Calculated properties

DFT (PBEsol) predicts that the (11-20) face of lanthanum nickel copper germanide (La2NiCuGe2) (space group P-6m2) (6.2 Å thick film) has a DOS near EF (about ±0.2 eV) of 0.869 states/eV per atom.
rev-vdW-DF2 gives the (110) face of ruthenium monoboride (space group I41md) (9.0 Å thick film) a DOS near EF (about ±0.2 eV) of 0.770 states/eV per atom.
DFT (PBEsol) predicts that calcium ruthenium nickel silicide (CaRuNiSi2) (space group I-4m2) has a DOS near EF (about ±0.2 eV) of 0.373 states/eV per atom, a Hill-averaged shear modulus GH of 79.55 GPa, a Young's modulus E in the Hill approximation of 197.6 GPa, an elastic stiffness constant C11 of 227.5 GPa, an elastic stiffness constant C12 of 97.13 GPa and an elastic stiffness constant C13 of 77.29 GPa.
DFT (PBEsol) gives the (110) face of titanium niobium carbide (TiNb2C2) (space group C2/c) (17.8 Å thick film) a DOS near EF (about ±0.2 eV) of 0.556 states/eV per atom.